Task: estimate the HLE16 result for HfO2 in Pca21.
Answer: calculated band gap Eg 4.45 eV
Measurements on HfO2 (phase not stated) find a band gap of 5.6 eV (approximate, gate dielectric).

Q: What does r2SCAN+rVV10 give for PtSnSe3 in P-1 (C2/m order)?
A: The calculated band gap Eg is 1.03 eV.

Q: What does GGA-PBEsol give for As1 In4 N1 P2 in P3m1, trigonal?
A: The calculated band gap Eg is 0.00 eV.

Task: estimate the HSE06+D3 result for C3H12GaN in R3m (at 8 GPa).
Answer: calculated band gap Eg 6.52 eV

Q: What does r²SCAN give for alpha-iron disilicide?
A: The calculated band gap Eg is 0.00 eV.
In the lab, FeSi2 (Cmce) shows a band gap of 0.87 eV (direct, optical absorption).

Q: What does HSEsol give for β-zinc pyrovanadate in C2/m, monoclinic (biaxially strained by -3% in the (001) plane)?
A: The calculated band gap Eg is 3.70 eV.

Task: estimate the HSE result for Mo3Pt5 intermetallic in Cmmm, orthorhombic.
Answer: calculated band gap Eg 0.00 eV

Q: What does HSE give for the magnesium cadmium tin sulfide MgCd2SnS4 in Imm2, orthorhombic?
A: The calculated band gap Eg is 0.69 eV.

Q: What does LDA give for Hf1 S2 Se2 Sn1 in P2/m, monoclinic?
A: The calculated band gap Eg is 0.00 eV.

Q: What does GLLB-SC give for C8H18N2O4 in C2/m, monoclinic (under an applied pressure of 4 GPa)?
A: The calculated band gap Eg is 7.47 eV.

Q: What does GW (G0W0@r2SCAN) give for LiNaBi2Te4 in Imma (Imma order with 46% unlike pairs)?
A: The calculated band gap Eg is 1.81 eV.

Q: What does HSE give for the calcium niobium oxide Ca4Nb2O9 in P6_3/m, hexagonal?
A: The calculated band gap Eg is 5.68 eV.

Task: estimate the optB86b-vdW result for K2TiN2 in P-3m1 (-1.2% biaxial strain in the (0001) plane).
Answer: calculated band gap Eg 0.00 eV

Q: What does HSE12s give for Zr10NbW intermetallic in P-1, triclinic?
A: The calculated band gap Eg is 0.00 eV.

Q: What does HSE give for the vanadium molybdenum tantalum sulfide VMo2TaS8 in P3m1, trigonal?
A: The calculated band gap Eg is 0.00 eV.

Q: What does SOGGA give for Ag2HgSnSe4 in Pmn21 (+1% uniaxial strain along [001])?
A: The calculated band gap Eg is 0.00 eV.